Calculated properties

BaAu$_{2}$Zn$_{3}$ (space group P6/mmm, No. 191) was studied in r2SCAN, where its electronic density of states at the Fermi level N(E$_{F}$) equals 0.45 per eV per atom.